Relaxed structures from a DFT study of a free-standing (01-11) film of 6 cation layers cut from hexagonal (P-3m1) La2O3; indexed on a 3.9 × 3.9 × 6.1 Å cell, 2×1 cell, with 3 NH3 taken up on each face per 55 Å² cell

They can include metastable forms, forms that only their symmetry keeps from distorting, and reference structures, such as a clean host or a free molecule. Many lattices were held, and may come from another functional. Learned potentials proposed many of the starting structures, and made any amorphous part.

A film (18 H, 24 La, 6 N and 36 O atoms), relaxed in r2SCAN+rVV10:
84
Lattice="7.8549 0 0 1.9637 6.9654 0 0 0 36.4" pbc="T T F"
H 8.777 5.376 7
H 7.097 2.104 7.331
H 4.275 3.455 7.953
H 7.751 3.465 8.016
N 8.866 5.209 7.997
N 7.244 2.593 8.207
H 1.997 5.03 8.183
H 2.79 3.162 8.537
H 8.576 6.069 8.492
H 6.327 2.84 8.577
H 3.898 6.793 8.568
N 3.753 3.348 8.822
O 3.956 6.956 9.515
O 5.918 0.1 9.897
La 4.046 1.227 10.44
La 7.852 1.26 10.578
O 6.029 3.037 11.038
La 3.936 4.775 10.977
O 1.745 3.076 11.063
La 7.882 4.915 11.054
O 2.079 6.029 11.623
O 5.807 6.012 11.581
O 3.932 1.629 12.736
O 7.846 1.571 12.903
La 1.965 2.761 13.464
La 5.888 2.758 13.477
O 7.854 4.71 13.506
O 3.946 4.619 13.619
La 5.881 6.468 13.908
La 1.973 6.457 13.978
O 1.992 0.601 14.692
O 5.861 0.588 14.692
O 1.947 3.4 15.761
O 5.912 3.382 15.773
La 3.937 4.495 16.461
La 7.85 4.503 16.501
O 1.966 6.336 16.775
O 5.89 6.302 16.812
La 1.96 1.223 16.965
La 5.899 1.217 16.971
O 3.925 2.365 17.608
O 7.863 2.371 17.636
O 3.923 4.96 18.765
O 7.861 4.966 18.793
La 1.971 6.108 19.436
La 5.887 6.114 19.43
O 1.965 0.995 19.627
O 5.895 1.03 19.589
La 3.935 2.828 19.9
La 7.848 2.837 19.941
O 1.983 3.931 20.641
O 5.873 3.949 20.629
O 1.938 6.731 21.709
O 5.925 6.744 21.71
La 1.958 0.875 22.423
La 5.904 0.864 22.493
O 7.839 2.712 22.782
O 3.931 2.622 22.895
La 1.965 4.57 22.937
La 5.897 4.574 22.924
O 3.94 5.76 23.498
O 7.853 5.703 23.666
O 1.851 1.302 24.779
O 5.978 1.32 24.82
La 3.903 2.417 25.348
O 2.186 4.255 25.338
La 7.849 2.556 25.425
O 5.758 4.296 25.364
La 3.933 6.072 25.823
La 7.738 6.105 25.961
O 3.903 0.267 26.504
O 7.828 0.375 26.886
N 8.035 3.984 27.579
H 7.887 0.537 27.833
H 5.456 4.497 27.828
H 3.209 1.265 27.909
H 8.997 4.172 27.863
H 1.934 2.306 28.216
N 4.538 4.744 28.196
N 2.921 2.126 28.403
H 4.032 3.872 28.386
H 7.513 3.879 28.448
H 4.683 5.232 29.072
H 3.009 1.96 29.4

A film (18 H, 24 La, 6 N and 36 O atoms), relaxed in r2SCAN+rVV10:
84
Lattice="7.8549 0 0 1.9637 6.9654 0 0 0 36.6" pbc="T T F"
H 8.773 5.37 7.008
H 7.102 2.095 7.333
H 4.272 3.459 7.96
H 7.749 3.459 8.018
N 8.861 5.206 8.005
N 7.244 2.586 8.208
H 1.992 5.024 8.193
H 2.788 3.162 8.544
H 8.574 6.068 8.498
H 6.324 2.832 8.573
H 3.895 6.797 8.576
N 3.75 3.351 8.829
O 3.954 6.96 9.522
O 5.915 0.104 9.903
La 4.044 1.23 10.446
La 7.849 1.265 10.585
O 6.029 3.041 11.043
La 3.932 4.78 10.984
O 1.742 3.082 11.07
La 7.879 4.92 11.06
O 2.076 6.035 11.63
O 5.805 6.016 11.588
O 3.93 1.635 12.741
O 7.843 1.578 12.911
La 1.963 2.768 13.47
La 5.886 2.764 13.483
O 7.851 4.717 13.517
O 3.943 4.625 13.622
La 5.878 6.474 13.915
La 1.97 6.464 13.986
O 1.99 0.608 14.698
O 5.857 0.596 14.699
O 1.945 3.407 15.767
O 5.907 3.39 15.779
La 3.934 4.503 16.469
La 7.847 4.512 16.503
O 1.964 6.344 16.779
O 5.887 6.311 16.815
La 1.958 1.232 16.972
La 5.893 1.226 16.977
O 3.922 2.374 17.618
O 7.858 2.378 17.641
O 3.92 4.974 18.773
O 7.858 4.978 18.792
La 1.966 6.121 19.442
La 5.885 6.125 19.434
O 1.96 1.013 19.635
O 5.889 1.034 19.607
La 3.929 2.843 19.915
La 7.849 2.848 19.941
O 1.974 3.95 20.641
O 5.878 3.958 20.631
O 1.94 6.748 21.717
O 5.906 6.748 21.714
La 1.958 0.89 22.433
La 5.893 0.873 22.484
O 7.855 2.72 22.81
O 3.931 2.642 22.864
La 1.957 4.587 22.945
La 5.883 4.579 22.927
O 3.93 5.774 23.53
O 7.832 5.726 23.647
O 1.882 1.293 24.805
O 5.991 1.329 24.82
O 2.063 4.324 25.343
La 3.938 2.402 25.388
La 7.872 2.546 25.418
O 5.728 4.336 25.363
La 3.981 6.07 25.828
La 7.792 6.088 25.95
O 3.937 0.294 26.533
O 7.868 0.352 26.894
H 2.354 3.711 27.592
N 7.688 3.981 27.589
H 7.864 0.598 27.824
H 6.703 3.865 27.834
N 3.282 3.424 27.907
H 5.35 6.647 28.179
H 3.714 4.229 28.368
H 8.195 3.903 28.469
H 3.178 2.685 28.594
N 4.865 5.988 28.818
H 5.601 5.402 29.201
H 4.473 6.514 29.592

A film (18 H, 24 La, 6 N and 36 O atoms), relaxed in r2SCAN+rVV10:
84
Lattice="7.8549 0 0 1.9637 6.9654 0 0 0 36.6" pbc="T T F"
H 4.854 5.377 6.997
H 3.171 2.11 7.323
H 8.204 3.461 7.946
H 3.824 3.47 8.01
N 4.941 5.213 7.994
N 3.317 2.598 8.199
H 5.927 5.032 8.182
H 6.718 3.166 8.527
H 4.652 6.074 8.487
H 2.399 2.845 8.568
H 7.825 6.8 8.562
N 7.68 3.352 8.814
O 7.883 6.962 9.508
O 1.99 0.107 9.889
La 7.974 1.233 10.432
La 3.924 1.266 10.571
O 2.1 3.043 11.029
La 7.863 4.782 10.969
La 3.954 4.922 11.046
O 5.671 3.083 11.055
O 1.88 6.018 11.573
O 6.005 6.036 11.615
O 7.859 1.636 12.727
O 3.917 1.579 12.896
La 1.959 2.765 13.469
La 5.892 2.769 13.456
O 3.926 4.715 13.5
O 7.873 4.627 13.609
La 1.951 6.475 13.899
La 5.901 6.465 13.971
O 1.931 0.594 14.684
O 5.92 0.61 14.683
O 1.981 3.389 15.764
O 5.876 3.406 15.754
La 3.921 4.51 16.486
La 7.863 4.501 16.46
O 1.957 6.312 16.803
O 5.896 6.34 16.763
La 1.964 1.223 16.962
La 5.892 1.23 16.959
O 3.931 2.374 17.624
O 7.853 2.375 17.608
O 3.93 4.974 18.772
O 7.851 4.969 18.768
La 1.96 6.122 19.426
La 5.893 6.116 19.425
O 1.962 1.036 19.589
O 5.894 1.005 19.619
La 3.916 2.84 19.917
La 7.865 2.844 19.911
O 5.891 3.938 20.625
O 1.963 3.96 20.628
O 1.987 6.749 21.709
O 5.871 6.736 21.694
La 5.887 0.888 22.411
La 1.967 0.869 22.476
O 3.912 2.652 22.833
O 7.856 2.699 22.829
La 1.967 4.582 22.935
La 5.901 4.569 22.916
O 7.849 5.783 23.505
O 3.951 5.705 23.632
O 1.89 1.306 24.807
O 5.925 1.305 24.787
La 3.9 2.378 25.445
La 7.847 2.514 25.367
O 6.105 4.35 25.358
O 1.805 4.352 25.35
La 7.797 6.106 25.813
La 3.992 6.032 25.935
O 3.896 0.299 26.53
O 7.856 0.317 26.871
H 1.587 3.827 27.416
N 4.125 3.952 27.531
H 7.803 0.498 27.813
H 5.114 3.816 27.75
N 8.642 3.434 27.926
H 6.433 6.653 28.185
H 3.626 3.752 28.397
H 8.167 4.22 28.376
H 1.154 2.833 28.656
N 6.927 5.966 28.784
H 6.2 5.332 29.104
H 7.275 6.453 29.603

A film (18 H, 24 La, 6 N and 36 O atoms), relaxed in r2SCAN+rVV10:
84
Lattice="7.8549 0 0 1.9637 6.9654 0 0 0 36.4" pbc="T T F"
H 6.959 5.293 7.01
H 0.917 2.191 7.335
H 3.51 3.468 7.958
N 6.873 5.17 8.013
H 8.015 3.463 8.067
N 8.553 2.604 8.235
H 5.881 5.033 8.209
H 5.024 3.188 8.455
H 7.187 6.042 8.469
H 3.869 6.778 8.577
H 1.578 2.871 8.679
N 4.077 3.358 8.798
O 3.959 6.938 9.521
O 5.895 0.098 9.872
La 4.014 1.238 10.439
La 7.794 1.246 10.545
O 6.052 3.003 11.032
O 1.811 3.114 11.036
La 3.912 4.778 10.964
La 7.863 4.911 11.04
O 2.053 6.039 11.605
O 5.805 6.006 11.573
O 3.934 1.626 12.728
O 7.858 1.577 12.877
La 1.966 2.763 13.448
La 5.894 2.757 13.462
O 7.848 4.706 13.492
O 3.94 4.624 13.602
La 5.882 6.466 13.898
La 1.975 6.461 13.958
O 1.993 0.601 14.679
O 5.866 0.591 14.675
O 1.948 3.401 15.744
O 5.912 3.386 15.759
La 3.936 4.497 16.447
La 7.852 4.505 16.487
O 1.965 6.336 16.763
O 5.893 6.306 16.796
La 1.961 1.225 16.951
La 5.9 1.22 16.957
O 3.925 2.368 17.596
O 7.864 2.374 17.622
O 3.923 4.963 18.752
O 7.86 4.969 18.78
La 1.97 6.111 19.423
La 5.886 6.117 19.417
O 1.965 0.997 19.613
O 5.896 1.034 19.576
La 3.935 2.831 19.887
La 7.847 2.84 19.927
O 1.983 3.934 20.629
O 5.873 3.953 20.617
O 1.938 6.734 21.698
O 5.925 6.747 21.697
La 1.957 0.879 22.411
La 5.904 0.868 22.483
O 7.838 2.716 22.771
O 3.931 2.625 22.884
La 1.965 4.574 22.926
La 5.897 4.578 22.913
O 3.94 5.764 23.486
O 7.853 5.707 23.655
O 1.851 1.307 24.767
O 5.978 1.324 24.809
La 3.903 2.422 25.337
O 2.185 4.26 25.327
La 7.849 2.561 25.414
O 5.756 4.3 25.353
La 3.933 6.077 25.812
La 7.738 6.11 25.95
O 3.903 0.271 26.493
O 7.828 0.381 26.875
N 8.036 3.989 27.567
H 7.887 0.543 27.822
H 5.457 4.499 27.811
H 3.209 1.271 27.899
H 8.998 4.178 27.85
H 1.935 2.314 28.205
N 4.541 4.749 28.184
N 2.921 2.132 28.393
H 4.034 3.878 28.377
H 7.515 3.885 28.438
H 4.692 5.238 29.058
H 3.007 1.965 29.39
